{"compound": "α-quartz SiO2", "space_group": "P3221", "system": "Pd on Si's site, net spin 1 μB at charge -1 and 0 μB at charge -2, in a metastable form at charge -1", "method": "r²SCAN", "remark": "a lower state was found; such values missed their lab check", "relaxation energy (charge -1, from the geometry of charge -2) [eV]": 1.11, "Huang Rhys factor (charge -1, from the geometry of charge -2)": 43, "effective phonon energy (charge -1, along the -1/-2 configuration coordinate) [meV]": 19, "relaxation energy (charge -2, from the geometry of charge -1) [eV]": 1.14, "Huang Rhys factor (charge -2, from the geometry of charge -1)": 36, "effective phonon energy (charge -2, along the -1/-2 configuration coordinate) [meV]": 25}
{"compound": "beta-Ga2O3", "system": "vacancy–H complex (V(O)–H(i)), O site with 4 Ga ligands, mean bond length 2.01 Å, net spin moment 0 μB when the charge is +3 and 1 μB when it is +2, metastable geometry at charge +2", "method": "DD-r2SCAN", "remark": "one charge is never the lowest (negative U); the pair isn't bound at some charges; from an extrapolated curve; such values missed their lab check", "relaxation energy (charge +2, from the geometry of charge +3) [eV]": 0.99, "Huang Rhys factor (charge +2, from the geometry of charge +3)": 21}
{"compound": "baddeleyite-type HfO2", "system": "Ca substitutional on Hf (Ca(Hf)), total magnetic moment 0 μB for q = 0 and 1 μB for q = -1, metastable configuration at q = -1", "method": "HISS", "remark": "one charge is never the lowest (negative U); from an extrapolated curve; such values missed their lab check", "relaxation energy (charge 0, from the geometry of charge -1) [eV]": 3.53}
{"compound": "beta-N4Si3", "space_group": "P63/m", "system": "Ag interstitial defect (Ag(i)), total magnetic moment 1 μB for q = 0 and 0 μB for q = -1", "method": "DD-r2SCAN", "remark": "such values missed their lab check", "relaxation energy (charge 0, from the geometry of charge -1) [eV]": 1.10, "Huang Rhys factor (charge 0, from the geometry of charge -1)": 22, "effective phonon energy (charge 0, along the 0/-1 configuration coordinate) [meV]": 44, "relaxation energy (charge -1, from the geometry of charge 0) [eV]": 0.87, "Huang Rhys factor (charge -1, from the geometry of charge 0)": 17, "effective phonon energy (charge -1, along the 0/-1 configuration coordinate) [meV]": 43}
{"compound": "zinc-blende SiGe", "space_group": "F-43m", "system": "Sb on Si's site next to a vacancy of Ge, an ordered alloy, net spin 1 μB at charge 0 and 0 μB at charge -1", "method": "DD-r2SCAN", "remark": "the same atoms are lower as another defect; may be a broken-symmetry spin state; it has rearranged away from the named sites; a lower electronic state was found; such values missed their lab check", "relaxation energy (charge 0, from the geometry of charge -1) [eV]": 0.40, "relaxation energy (charge -1, from the geometry of charge 0) [eV]": 0.16}
{"compound": "Si", "system": "S–Ni complex (S(Si)–Ni(i)), total magnetic moment 0 μB for q = 0 and 1 μB for q = -1, metastable configuration at q = 0", "method": "HISS", "remark": "it has rearranged away from the named sites; such values missed their lab check", "relaxation energy (charge 0, from the geometry of charge -1) [eV]": 0.13, "Huang Rhys factor (charge 0, from the geometry of charge -1)": 5.9, "effective phonon energy (charge 0, along the 0/-1 configuration coordinate) [meV]": 22, "relaxation energy (charge -1, from the geometry of charge 0) [eV]": 0.13, "Huang Rhys factor (charge -1, from the geometry of charge 0)": 5.9, "effective phonon energy (charge -1, along the 0/-1 configuration coordinate) [meV]": 22}
{"compound": "Ge", "system": "C–H complex (C(Ge)–H(i)), total magnetic moment 1 μB for q = 0 and 0 μB for q = -1, metastable configuration at q = 0", "method": "r²SCAN", "remark": "it has rearranged away from the named sites; one charge would lose its carrier to a band; depends on the cell's size; from an extrapolated curve; such values missed their lab check", "relaxation energy (charge 0, from the geometry of charge -1) [eV]": 0.18, "Huang Rhys factor (charge 0, from the geometry of charge -1)": 16}
{"compound": "monoclinic HfO4Zr", "space_group": "Pc", "system": "Ga substitutional on Hf (Ga(Hf)), total magnetic moment 0 μB for q = -1 and 1 μB for q = -2", "method": "HISS", "remark": "one charge is never the lowest (negative U); from an extrapolated curve; such values missed their lab check", "relaxation energy (charge -2, from the geometry of charge -1) [eV]": 1.36, "Huang Rhys factor (charge -2, from the geometry of charge -1)": 40}
{"compound": "hexagonal La2O3", "system": "Zr substitutional on La (Zr(La)), total magnetic moment 1 μB for q = 0 and 0 μB for q = -1", "method": "r²SCAN", "remark": "from an extrapolated curve; such values missed their lab check", "relaxation energy (charge -1, from the geometry of charge 0) [eV]": 0.56, "Huang Rhys factor (charge -1, from the geometry of charge 0)": 16}
{"compound": "AlN", "system": "Y–vacancy complex (Y(Al)–V(Al)), total magnetic moment 2 μB for q = +1 and 3 μB for q = 0, metastable configuration at q = +1", "method": "HISS", "remark": "the same atoms are lower as another defect; may be a broken-symmetry spin state; the spin is unsure; such values missed their lab check", "relaxation energy (charge +1, from the geometry of charge 0) [eV]": 0.99, "Huang Rhys factor (charge +1, from the geometry of charge 0)": 25, "effective phonon energy (charge +1, along the +1/0 configuration coordinate) [meV]": 34, "relaxation energy (charge 0, from the geometry of charge +1) [eV]": 0.71, "Huang Rhys factor (charge 0, from the geometry of charge +1)": 17, "effective phonon energy (charge 0, along the +1/0 configuration coordinate) [meV]": 34}
{"compound": "corundum (Al2O3)", "system": "Sb substitutional on Al (Sb(Al)), total magnetic moment 0 μB for q = 0 and 1 μB for q = -1", "method": "HISS", "remark": "such values missed their lab check", "relaxation energy (charge 0, from the geometry of charge -1) [eV]": 1.84, "Huang Rhys factor (charge 0, from the geometry of charge -1)": 52, "effective phonon energy (charge 0, along the 0/-1 configuration coordinate) [meV]": 30, "relaxation energy (charge -1, from the geometry of charge 0) [eV]": 2.20, "Huang Rhys factor (charge -1, from the geometry of charge 0)": 71, "effective phonon energy (charge -1, along the 0/-1 configuration coordinate) [meV]": 27}
{"compound": "GaN", "system": "Sb substitutional on N (Sb(N)), total magnetic moment 1 μB for q = +1 and 0 μB for q = 0", "method": "DD-r2SCAN", "remark": "such values missed their lab check", "relaxation energy (charge +1, from the geometry of charge 0) [eV]": 0.48, "Huang Rhys factor (charge +1, from the geometry of charge 0)": 11, "effective phonon energy (charge +1, along the +1/0 configuration coordinate) [meV]": 36, "relaxation energy (charge 0, from the geometry of charge +1) [eV]": 0.53, "Huang Rhys factor (charge 0, from the geometry of charge +1)": 11, "effective phonon energy (charge 0, along the +1/0 configuration coordinate) [meV]": 40}
{"compound": "OZn", "system": "N interstitial defect (N(i)), total magnetic moment 1 μB for q = +2 and 2 μB for q = +1, metastable configuration at q = +2", "method": "HISS", "remark": "one charge is never the lowest (negative U); from an extrapolated curve; such values missed their lab check", "relaxation energy (charge +2, from the geometry of charge +1) [eV]": 1.36, "Huang Rhys factor (charge +2, from the geometry of charge +1)": 49}
{"compound": "tetragonal HfO4Si", "space_group": "I41/amd", "system": "Si vacancy (V(Si)), total magnetic moment 1 μB for q = -1 and 2 μB for q = -2, metastable configuration at q = -1", "method": "r²SCAN", "remark": "may be a broken-symmetry spin state; one charge is never the lowest (negative U); the spin is unsure; such values missed their lab check", "relaxation energy (charge -1, from the geometry of charge -2) [eV]": 0.94, "Huang Rhys factor (charge -1, from the geometry of charge -2)": 30, "effective phonon energy (charge -1, along the -1/-2 configuration coordinate) [meV]": 24, "relaxation energy (charge -2, from the geometry of charge -1) [eV]": 0.96, "Huang Rhys factor (charge -2, from the geometry of charge -1)": 29, "effective phonon energy (charge -2, along the -1/-2 configuration coordinate) [meV]": 25}
{"compound": "monoclinic GaInO4Zn", "space_group": "P2/m", "system": "N substitutional on O (N(O)), no cation disorder, O site with first shell of 2 Ga + 2 Zn at mean distance 2.03 Å, net spin moment 1 μB in charge state 0 and 0 μB in charge state -1", "method": "HISS", "remark": "such values missed their lab check", "relaxation energy (charge 0, from the geometry of charge -1) [eV]": 1.27, "Huang Rhys factor (charge 0, from the geometry of charge -1)": 43, "effective phonon energy (charge 0, along the 0/-1 configuration coordinate) [meV]": 25, "relaxation energy (charge -1, from the geometry of charge 0) [eV]": 1.34, "Huang Rhys factor (charge -1, from the geometry of charge 0)": 41, "effective phonon energy (charge -1, along the 0/-1 configuration coordinate) [meV]": 29}
{"compound": "4H-CSi", "system": "Ti–vacancy complex (Ti(Si)–V(C)), C_h–Si_k site pair, total magnetization 1 μ_B (q = +1) and 0 μ_B (q = 0)", "method": "r²SCAN", "remark": "the spin is unsure; a lower electronic state was found; such values missed their lab check", "relaxation energy (charge +1, from the geometry of charge 0) [eV]": 0.42, "Huang Rhys factor (charge +1, from the geometry of charge 0)": 8.6, "effective phonon energy (charge +1, along the +1/0 configuration coordinate) [meV]": 42, "relaxation energy (charge 0, from the geometry of charge +1) [eV]": 0.41, "Huang Rhys factor (charge 0, from the geometry of charge +1)": 8.1, "effective phonon energy (charge 0, along the +1/0 configuration coordinate) [meV]": 44}